Calculated properties

* NaC (I41/acd), (110) surface, 7.1 Å film: PBEsol surface energy 0.47 J/m²
* MnCo<sub>2</sub>Ni (Pmm2), (1 1 0) surface plane, 6.1 Å film: r2SCAN+rVV10 (remark: doubtful: it includes the strain energy of another functional's geometry) surface energy 2.32 J/m²
* α-PbO2-type GeO<sub>2</sub>, (1 0 0) surface plane, 6.5 Å film: r2SCAN surface energy 1.81 J/m²
* CdAl<sub>4</sub> (R-3m), (10-11) surface plane, 7.5 Å film: PBE surface energy 0.68 J/m²